Computed values

Formula & Symmetry & Theory & Remark & Result \\
\hline
monoclinic Hg$_4$SSe$_3$ & Cm, No. 8 & WC & doubtful: it includes the strain energy of another functional's geometry & ΔE$_f$ -0.2 eV per atom \\
hexagonal TaPdGe & P$\bar{6}$2m, No. 189 & HSE06 & - & theoretical bandgap energy 0.0 eV \\
tetragonal W$_2$SeO$_5$ & I4/mmm, No. 139 & HSE06 & doubtful: the cell and its end members may not have kept one structure & mixing energy relative to WO$_3$ and WSe$_3$ in the Pm$\bar{3}$m structure 180.1 meV atom⁻¹ \\
orthorhombic Fr$_2$NaTl$_3$Cl$_6$ & Amm2, No. 38 & r²SCAN & - & lowest zone-centre optic mode frequency (negative when imaginary) -104.8 cm^-1; ⟨ε$_∞$⟩ 3.013; isotropically averaged refractive index n(λ → ∞) 1.736 \\